Relaxed structures from a DFT study of interstitial C at the Lomer edge dislocation in C (Fd-3m)

They can include metastable forms and reference structures, such as a clean host or a free molecule. Learned potentials proposed many of the starting structures, and made any amorphous part.

The defect in the dipole's cell (C561, charge -1, net moment 1 μB), relaxed in r2SCAN:
561
Lattice="12.608 -12.6352 -1.2587 12.6073 12.6352 1.2585 0 0 10.0687" pbc="T T T"
C 12.641 -11.251 -0.011
C 13.998 -10.371 -0.006
C 11.517 -10.288 -0.025
C 12.914 -7.657 -0.004
C 15.443 -7.69 0
C 7.977 -7.571 -0.003
C 10.439 -7.626 -0.004
C 11.686 -6.754 -0.002
C 14.186 -6.769 0
C 16.739 -6.791 0.004
C 6.723 -6.739 -0.002
C 9.223 -6.74 -0.003
C 5.482 -4.234 -0.002
C 7.96 -4.233 -0.002
C 10.391 -4.133 -0.001
C 12.849 -4.072 0.001
C 15.38 -4.044 0.002
C 17.964 -4.011 0.003
C 20.61 -3.95 0.024
C 6.721 -3.435 -0.002
C 4.314 -3.306 -0.003
C 9.129 -3.305 -0.001
C 11.545 -3.19 0.001
C 14.038 -3.152 0.003
C 16.591 -3.104 0.007
C 22.04 -3.058 -0.002
C 19.212 -3.043 0.028
C 5.926 -0.849 -0.002
C 7.521 -0.849 -0.001
C 1.011 -0.461 -0.008
C 3.509 -0.543 -0.004
C 9.944 -0.544 0.001
C 12.453 -0.472 0.002
C 14.981 -0.429 0.005
C 23.725 -0.39 -0.02
C 17.587 -0.342 0.016
C 22.205 -2.14 1.239
C 23.594 -1.288 1.246
C 21.223 -1.048 1.154
C 22.819 1.502 1.233
C 12.516 -12.14 1.251
C 14.076 -9.478 1.256
C 11.585 -9.417 1.252
C 15.413 -8.601 1.259
C 10.408 -8.493 1.255
C 12.878 -8.549 1.256
C 6.721 -5.904 1.256
C 9.22 -5.894 1.256
C 11.681 -5.873 1.258
C 14.179 -5.864 1.261
C 16.732 -5.869 1.266
C 19.311 -5.854 1.265
C 5.469 -5.07 1.256
C 7.972 -5.068 1.257
C 10.429 -5.002 1.258
C 12.896 -4.967 1.26
C 15.423 -4.953 1.265
C 17.995 -4.935 1.273
C 6.723 -2.627 1.257
C 4.383 -2.44 1.256
C 9.063 -2.439 1.258
C 11.452 -2.297 1.26
C 13.937 -2.255 1.263
C 16.463 -2.199 1.273
C 18.984 -2.217 1.317
C 5.64 -1.677 1.257
C 7.807 -1.676 1.258
C 3.328 -1.432 1.255
C 10.122 -1.433 1.259
C 12.585 -1.362 1.261
C 15.091 -1.323 1.265
C 17.634 -1.269 1.281
C 5.176 1.19 1.258
C 8.274 1.19 1.259
C 2.551 1.317 1.255
C 10.907 1.312 1.26
C 13.442 1.36 1.261
C 15.922 1.425 1.261
C 18.254 1.658 1.253
C 20.443 1.656 1.264
C 6.722 2.075 1.26
C 3.982 2.186 1.258
C 9.466 2.187 1.26
C 12.069 2.256 1.26
C 14.583 2.294 1.26
C 16.99 2.426 1.253
C 21.699 2.446 1.256
C 19.345 2.609 1.257
C 5.421 4.902 1.262
C 8.012 4.909 1.262
C 10.602 4.952 1.26
C 13.142 4.969 1.258
C 15.617 4.999 1.257
C 18.079 5.059 1.257
C 6.712 5.846 1.264
C 9.293 5.862 1.261
C 11.86 5.869 1.258
C 14.366 5.875 1.257
C 16.83 5.889 1.257
C 15.658 8.501 1.255
C 10.645 8.612 1.252
C 13.194 8.569 1.253
C 14.504 9.447 1.254
C 12.008 9.499 1.252
C 19.866 -1.158 1.376
C 12.634 -11.255 2.514
C 13.996 -10.372 2.515
C 11.509 -10.296 2.524
C 12.913 -7.658 2.517
C 15.442 -7.691 2.52
C 7.976 -7.571 2.514
C 10.438 -7.626 2.514
C 11.685 -6.754 2.516
C 14.185 -6.769 2.52
C 16.738 -6.793 2.525
C 9.222 -6.741 2.515
C 5.481 -4.234 2.515
C 7.96 -4.233 2.516
C 10.39 -4.133 2.517
C 12.849 -4.072 2.521
C 15.378 -4.046 2.531
C 20.598 -3.97 2.509
C 6.721 -3.435 2.516
C 4.312 -3.306 2.515
C 9.129 -3.305 2.517
C 11.545 -3.19 2.519
C 14.037 -3.152 2.524
C 16.588 -3.11 2.536
C 22.008 -3.06 2.5
C 5.926 -0.849 2.516
C 7.521 -0.849 2.517
C 1.015 -0.461 2.511
C 3.51 -0.543 2.515
C 9.943 -0.544 2.518
C 12.452 -0.472 2.52
C 20.589 -0.541 2.451
C 14.978 -0.428 2.524
C 23.702 -0.393 2.503
C 17.576 -0.332 2.527
C 5.007 0.312 2.516
C 8.442 0.312 2.518
C 2.413 0.431 2.514
C 11.046 0.427 2.519
C 13.579 0.473 2.521
C 16.094 0.536 2.524
C 22.799 0.724 2.492
C 20.109 0.837 2.529
C 18.514 0.853 2.518
C 6.721 2.999 2.519
C 4.046 3.09 2.518
C 9.399 3.092 2.519
C 11.984 3.152 2.518
C 14.492 3.188 2.518
C 16.92 3.296 2.515
C 21.753 3.31 2.512
C 19.337 3.423 2.514
C 5.407 3.97 2.52
C 8.031 3.974 2.519
C 10.636 4.038 2.518
C 13.184 4.072 2.517
C 15.654 4.127 2.515
C 18.093 4.222 2.515
C 20.575 4.229 2.513
C 16.829 6.737 2.515
C 9.29 6.791 2.519
C 11.859 6.779 2.515
C 14.366 6.759 2.515
C 15.618 7.631 2.515
C 7.997 7.736 2.522
C 10.602 7.7 2.514
C 13.145 7.672 2.514
C 14.604 10.341 2.512
C 12.122 10.401 2.509
C 13.479 11.284 2.511
C 17.953 -4.032 2.56
C 19.193 -3.095 2.565
C 12.481 -12.149 3.766
C 14.075 -9.478 3.775
C 11.583 -9.42 3.774
C 15.413 -8.602 3.778
C 10.407 -8.494 3.772
C 12.878 -8.55 3.777
C 6.721 -5.904 3.774
C 9.22 -5.894 3.774
C 11.681 -5.873 3.776
C 14.179 -5.865 3.781
C 16.731 -5.874 3.793
C 19.312 -5.856 3.784
C 5.468 -5.07 3.774
C 7.972 -5.068 3.774
C 10.429 -5.002 3.775
C 12.897 -4.967 3.779
C 15.424 -4.956 3.787
C 17.991 -4.942 3.801
C 6.721 -2.626 3.775
C 4.379 -2.439 3.774
C 9.064 -2.439 3.776
C 11.458 -2.297 3.778
C 13.96 -2.255 3.782
C 16.549 -2.195 3.789
C 22.038 -2.179 3.755
C 19.262 -2.145 3.821
C 5.637 -1.676 3.774
C 7.806 -1.676 3.775
C 3.321 -1.432 3.773
C 10.124 -1.433 3.777
C 12.593 -1.36 3.779
C 15.121 -1.313 3.784
C 20.772 -1.265 3.766
C 23.516 -1.283 3.757
C 17.746 -1.208 3.792
C 5.175 1.19 3.776
C 8.274 1.19 3.777
C 2.548 1.316 3.774
C 10.906 1.312 3.777
C 13.44 1.362 3.778
C 15.916 1.43 3.78
C 22.796 1.483 3.762
C 18.238 1.672 3.775
C 20.434 1.659 3.772
C 6.722 2.075 3.777
C 3.981 2.186 3.776
C 9.466 2.187 3.777
C 12.068 2.257 3.777
C 14.58 2.296 3.778
C 16.981 2.435 3.779
C 21.692 2.444 3.767
C 19.338 2.614 3.773
C 5.421 4.901 3.78
C 8.011 4.907 3.779
C 10.601 4.952 3.776
C 13.142 4.97 3.775
C 15.617 4.999 3.774
C 18.078 5.06 3.773
C 6.712 5.843 3.781
C 9.293 5.86 3.777
C 11.859 5.869 3.774
C 14.365 5.875 3.774
C 16.83 5.889 3.774
C 19.329 5.896 3.773
C 15.655 8.502 3.773
C 10.633 8.615 3.769
C 13.188 8.57 3.772
C 14.5 9.447 3.772
C 11.997 9.5 3.768
C 12.621 -11.263 5.025
C 13.99 -10.375 5.03
C 11.487 -10.32 5.021
C 12.914 -7.657 5.033
C 15.442 -7.692 5.039
C 7.975 -7.57 5.031
C 10.438 -7.626 5.03
C 11.685 -6.754 5.032
C 14.186 -6.769 5.038
C 16.738 -6.794 5.044
C 6.722 -6.739 5.032
C 9.222 -6.74 5.031
C 5.481 -4.234 5.032
C 7.96 -4.232 5.033
C 10.393 -4.132 5.034
C 12.855 -4.07 5.037
C 15.394 -4.039 5.044
C 20.622 -3.975 5.044
C 6.72 -3.435 5.033
C 4.31 -3.306 5.032
C 9.13 -3.305 5.034
C 11.55 -3.19 5.036
C 14.05 -3.15 5.04
C 16.625 -3.098 5.048
C 21.998 -3.082 5.025
C 5.924 -0.849 5.033
C 7.521 -0.848 5.034
C 0.991 -0.466 5.027
C 3.501 -0.545 5.032
C 9.944 -0.544 5.035
C 12.456 -0.472 5.037
C 14.988 -0.426 5.04
C 23.668 -0.413 5.017
C 17.596 -0.321 5.043
C 21.018 -0.335 5.003
C 5.004 0.312 5.033
C 8.442 0.312 5.035
C 2.402 0.43 5.031
C 11.047 0.427 5.036
C 13.58 0.474 5.038
C 16.096 0.542 5.04
C 22.581 0.565 5.002
C 18.528 0.84 5.033
C 20.131 0.842 5.03
C 6.722 2.999 5.037
C 4.045 3.09 5.036
C 9.399 3.092 5.036
C 11.984 3.152 5.036
C 14.491 3.19 5.036
C 16.916 3.3 5.036
C 21.75 3.308 5.026
C 19.334 3.426 5.031
C 5.407 3.969 5.038
C 8.032 3.974 5.037
C 10.636 4.039 5.035
C 13.183 4.073 5.035
C 15.652 4.13 5.035
C 18.091 4.224 5.033
C 20.573 4.229 5.03
C 16.829 6.737 5.032
C 9.289 6.789 5.035
C 11.858 6.778 5.031
C 14.365 6.759 5.032
C 15.617 7.63 5.032
C 8 7.734 5.037
C 10.6 7.699 5.03
C 13.143 7.671 5.03
C 14.588 10.34 5.03
C 12.069 10.395 5.023
C 13.457 11.285 5.028
C 17.988 -3.996 5.059
C 19.286 -3.031 5.067
C 12.484 -12.15 6.281
C 14.073 -9.48 6.289
C 11.577 -9.426 6.279
C 12.875 -8.553 6.285
C 15.412 -8.603 6.293
C 10.407 -8.494 6.284
C 6.721 -5.903 6.291
C 9.22 -5.894 6.29
C 11.682 -5.872 6.292
C 14.184 -5.862 6.295
C 16.739 -5.862 6.303
C 19.32 -5.848 6.303
C 5.469 -5.07 6.291
C 7.973 -5.068 6.291
C 10.431 -5.002 6.292
C 12.9 -4.966 6.294
C 15.432 -4.95 6.3
C 18.013 -4.917 6.309
C 6.721 -2.626 6.292
C 4.378 -2.439 6.29
C 9.065 -2.438 6.292
C 11.461 -2.297 6.294
C 13.967 -2.254 6.298
C 16.566 -2.19 6.303
C 22.075 -2.178 6.283
C 19.297 -2.086 6.318
C 5.637 -1.676 6.291
C 7.806 -1.676 6.292
C 3.319 -1.433 6.289
C 10.125 -1.433 6.294
C 12.597 -1.359 6.296
C 15.129 -1.311 6.299
C 23.529 -1.296 6.278
C 17.764 -1.198 6.305
C 20.893 -1.182 6.285
C 5.173 1.19 6.292
C 8.274 1.19 6.294
C 2.543 1.314 6.289
C 10.907 1.312 6.295
C 13.442 1.362 6.296
C 15.919 1.429 6.297
C 22.757 1.449 6.269
C 18.248 1.664 6.295
C 20.425 1.67 6.288
C 6.723 2.075 6.294
C 3.979 2.185 6.292
C 9.466 2.187 6.294
C 12.069 2.257 6.295
C 14.582 2.297 6.295
C 16.986 2.43 6.295
C 21.685 2.443 6.282
C 19.334 2.617 6.291
C 5.422 4.902 6.299
C 8.012 4.908 6.297
C 10.602 4.952 6.294
C 13.141 4.97 6.292
C 15.616 5 6.293
C 18.077 5.061 6.291
C 6.715 5.845 6.3
C 9.293 5.86 6.295
C 11.859 5.869 6.292
C 14.365 5.876 6.292
C 16.829 5.89 6.291
C 15.653 8.502 6.29
C 10.632 8.61 6.286
C 13.184 8.57 6.287
C 14.495 9.446 6.288
C 11.985 9.496 6.283
C 12.632 -11.257 7.539
C 13.993 -10.374 7.545
C 11.5 -10.308 7.529
C 12.914 -7.657 7.545
C 7.976 -7.571 7.548
C 10.438 -7.626 7.546
C 11.686 -6.754 7.548
C 14.186 -6.769 7.55
C 6.722 -6.739 7.549
C 9.222 -6.74 7.548
C 5.481 -4.234 7.549
C 7.96 -4.232 7.55
C 6.721 -3.435 7.55
C 4.312 -3.306 7.549
C 5.924 -0.849 7.55
C 0.996 -0.466 7.543
C 3.503 -0.544 7.548
C 23.686 -0.408 7.534
C 21.09 -0.294 7.537
C 5.004 0.312 7.55
C 2.403 0.429 7.547
C 22.595 0.576 7.524
C 21.752 3.312 7.541
C 20.573 4.23 7.546
C 16.829 6.737 7.549
C 11.859 6.777 7.549
C 14.365 6.76 7.549
C 15.617 7.63 7.549
C 10.603 7.697 7.549
C 13.143 7.671 7.547
C 14.588 10.34 7.546
C 12.077 10.39 7.541
C 13.455 11.281 7.544
C 15.443 -7.691 7.552
C 16.74 -6.79 7.556
C 10.393 -4.132 7.551
C 12.856 -4.07 7.553
C 15.396 -4.038 7.557
C 17.993 -3.982 7.567
C 20.63 -3.956 7.569
C 9.131 -3.305 7.55
C 11.55 -3.19 7.552
C 14.05 -3.149 7.555
C 16.627 -3.095 7.562
C 22.016 -3.073 7.55
C 19.304 -2.992 7.585
C 7.521 -0.848 7.551
C 9.945 -0.544 7.552
C 12.457 -0.472 7.554
C 14.991 -0.427 7.557
C 17.603 -0.323 7.563
C 8.443 0.312 7.552
C 11.048 0.427 7.553
C 13.582 0.474 7.554
C 16.1 0.54 7.557
C 18.54 0.834 7.556
C 20.151 0.851 7.551
C 6.722 3 7.554
C 4.045 3.089 7.552
C 9.4 3.093 7.553
C 11.984 3.152 7.553
C 14.492 3.189 7.553
C 16.92 3.295 7.553
C 19.333 3.426 7.55
C 5.408 3.97 7.555
C 8.032 3.974 7.555
C 10.636 4.039 7.553
C 13.184 4.072 7.552
C 15.654 4.127 7.552
C 18.091 4.224 7.55
C 9.292 6.79 7.556
C 8.007 7.736 7.563
C 12.5 -12.145 8.798
C 14.077 -9.477 8.804
C 11.589 -9.414 8.793
C 15.414 -8.601 8.809
C 10.409 -8.492 8.804
C 12.88 -8.547 8.8
C 6.721 -5.904 8.808
C 9.22 -5.894 8.807
C 11.681 -5.873 8.808
C 14.181 -5.864 8.81
C 16.735 -5.866 8.812
C 19.316 -5.846 8.819
C 5.469 -5.07 8.808
C 7.973 -5.068 8.808
C 10.43 -5.002 8.808
C 12.898 -4.967 8.81
C 15.426 -4.953 8.813
C 18.001 -4.924 8.818
C 6.722 -2.626 8.808
C 4.381 -2.44 8.807
C 9.065 -2.439 8.809
C 11.458 -2.297 8.811
C 13.961 -2.255 8.813
C 16.549 -2.193 8.819
C 22.118 -2.16 8.801
C 5.639 -1.676 8.808
C 7.807 -1.676 8.809
C 3.324 -1.433 8.806
C 10.124 -1.433 8.81
C 12.594 -1.36 8.812
C 15.123 -1.314 8.815
C 23.562 -1.289 8.797
C 17.754 -1.21 8.827
C 21.019 -1.112 8.807
C 5.174 1.19 8.809
C 8.274 1.19 8.811
C 2.547 1.315 8.805
C 10.907 1.312 8.811
C 13.442 1.361 8.813
C 15.921 1.426 8.815
C 22.793 1.481 8.779
C 18.256 1.655 8.816
C 20.44 1.686 8.806
C 6.723 2.075 8.811
C 3.981 2.185 8.809
C 9.466 2.187 8.812
C 12.069 2.257 8.812
C 14.583 2.295 8.812
C 16.991 2.425 8.813
C 21.698 2.454 8.796
C 19.339 2.616 8.811
C 5.423 4.903 8.814
C 8.013 4.909 8.814
C 10.602 4.953 8.812
C 13.142 4.969 8.809
C 15.617 4.999 8.809
C 18.078 5.06 8.809
C 6.715 5.849 8.817
C 9.294 5.862 8.815
C 11.86 5.868 8.809
C 14.366 5.875 8.808
C 16.83 5.889 8.809
C 15.655 8.501 8.806
C 10.64 8.611 8.806
C 13.188 8.568 8.804
C 14.499 9.446 8.805
C 11.995 9.495 8.803
C 19.239 -2.083 8.864
C 21.279 -0.182 10.014
C 22.647 0.617 10.021
C 5.006 0.312 10.067
C 8.443 0.312 10.069
C 2.409 0.43 10.064
C 11.047 0.427 10.07
C 13.58 0.472 10.071
C 16.099 0.534 10.074
C 18.558 0.807 10.074
C 20.19 0.851 10.064
C 6.722 3 10.07
C 4.046 3.09 10.068
C 9.4 3.092 10.07
C 11.985 3.152 10.07
C 14.493 3.188 10.07
C 16.92 3.295 10.068
C 21.754 3.312 10.063
C 19.338 3.424 10.069
C 5.408 3.97 10.071
C 8.032 3.975 10.071
C 10.636 4.038 10.07
C 13.184 4.072 10.069
C 15.655 4.127 10.067
C 18.093 4.222 10.068
C 20.575 4.23 10.065
C 16.83 6.737 10.066
C 9.292 6.794 10.075
C 11.861 6.777 10.066
C 14.366 6.759 10.066
C 15.619 7.63 10.066
C 8.004 7.748 10.083
C 10.607 7.698 10.067
C 13.146 7.67 10.065
C 14.596 10.34 10.063
C 12.098 10.393 10.059
C 13.467 11.282 10.061
